When neutral nickel on the aluminum site (site 4 of 4) in Rh<sub>2</sub>Ni<sub>5</sub>Al<sub>7</sub> (space group P2/m) (28-atom cell) is calculated with r2SCAN+rVV10, the density of states within about 0.4 eV of the Fermi level is 0.493 states/eV per atom.

When hafnium replacing zirconium (14-fold site) in Zr<sub>6</sub>IrTe<sub>2</sub> (space group P31m) (1 in 18) is calculated with r2SCAN+SOC, the density of states within about 0.4 eV of the Fermi level is 0.625 states/eV per atom.

When carbon replacing phosphorus in BaV<sub>2</sub>P<sub>2</sub> (space group I4/mmm) (1 in 10) is calculated with MVS, the density of states within about 0.4 eV of the Fermi level is 0.649 states/eV per atom.

When SrCo<sub>2</sub>GeN (space group Cmcm) is calculated with GGA-PBEsol, the density of states within about 0.4 eV of the Fermi level is 0.568 states/eV per atom.